When Ge3Si3P4As2 (Cm, #8) is calculated with PBE+D3(BJ), the formation enthalpy is -0.1 eV atom⁻¹.

We ran RPBE on BeGeAs2 (R3m, #160) and found that its DOS near E_F (about ±0.2 eV) is 0.043 states/eV per atom.

When the (11-20) facet of CdCuS2 (cadmium copper sulfide) (P3m1, #156) (5.7 Å film) is calculated with DFT (PBE) (remark: doubtful: it includes the strain energy of another functional's geometry), the surface formation energy is 0.3 J/m².

When a sheet of ordered CuS0.5Te0.5 (P4mm, #99) (1 layer) is calculated with DFT-LDA (remark: doubtful: it includes the strain energy of another functional's geometry), the formation enthalpy is 0.1 eV atom⁻¹.

When the (001) facet of HfPdSi (hafnium palladium silicide) (Pnma, #62) (11.4 Å film) is calculated with HSE03 (remark: doubtful: the step to a band edge, which was taken from another method's bands, may not hold here), the work function is 4.0 eV.

We ran optB88-vdW on a neutral Ir-on-In antisite defect (11-fold site) in La-Ir-In compound LaIrIn5 (P4/mmm, #123) (28-atom cell, from the pure elements) and found that its defect formation enthalpy ΔH_f is 1.5 eV.

We ran DFT (PBEsol) on Pt9AuHg2P2 (platinum gold mercury phosphide) (Cm, #8) (far pair) and found that its DOS near E_F (about ±0.4 eV) is 0.356 states/eV per atom and its E(pair) − E(isolated defects) is 0.431 eV.

We ran DFT (PBE) on the (100) surface of Mg5ZnO6 (C2/m) (13.6 Å film) and found that its nearest-neighbor distance averaged over all atoms is 2.075 Å, its height difference between the highest and lowest nuclei in the film is 12.08 Å and its shortest interatomic distance is 2.014 Å.